Computed values

formula & space group & system & method & remark & result \\
\hline
cubic BeZn₃S₄ & P-43m & - & PET-OMat-S (machine-learned potential) & - & GH 39.41 GPa; E_VRH 100.4 GPa; second-order elastic constant C11 108.7 GPa; second-order elastic constant C12 56.84 GPa; second-order elastic constant C44 52.18 GPa; ν_VRH 0.274 \\
tetragonal WCo₂Cu & I4/mmm & - & HISS & doubtful: a missing or small moment may come from starting with too little spin, or none & lowest zone-centre optic mode frequency (negative when imaginary) 148.7 cm-1 \\
Ir2SnPb3 & Pn-3m & - & DFT (PBEsol) & doubtful: the k-mesh, or the interpolation on it, may be too coarse; without LO-TO splitting & ω_max(Γ) 141 cm-1 \\
hexagonal LiSr₂AgP₂ & P-6m2 & - & AM05 & - & atomic volume 22.2 Å^3/atom \\
B2 ZrCo & Pm-3m & - & HSE06 hybrid DFT & not the ground state & calculated electronic band gap 0.00 eV \\
monoclinic CdZn₃W₄O₁₆ & P2 & -1% (100) biaxial strain & DFT (PBEsol) & - & E(ε) − E(0) 1.520 meV per atom; average of the two in-plane principal stresses (tension taken as positive) -2.179 GPa \\
rhombohedral LaZnAsN & R3m & - & HSEsol+SOC & - & density of states within about 0.2 eV of the Fermi energy 0.430 states/eV per atom; ⟨vF⟩ 4.418 10⁵ m/s \\
orthorhombic TaWRu₄ & Cmmm & - & HSE06 hybrid DFT & - & atomic volume 15.0 Å^3/atom \\
MgCu2SiOTe3 & Cm & - & mBEEF & doubtful: it includes the strain energy of another functional's geometry & formation energy -0.64 eV atom⁻¹ \\
tetragonal NbPt₂ & I4/mmm & - & PET-MAD-S 1.6 (machine-learned potential) & - & GH 41.63 GPa; E_VRH 117.2 GPa; second-order elastic constant C11 232.7 GPa; second-order elastic constant C12 230.7 GPa; second-order elastic constant C13 156.2 GPa; second-order elastic constant C33 362.5 GPa \\
LiGeP & R3m & - & SCAN & doubtful: it includes the strain energy of another functional's geometry & formation energy -0.21 eV atom⁻¹ \\
WVS3Se & P3m1 & - & SCAN+rVV10 & - & magnetic moment 0.15 μB/atom \\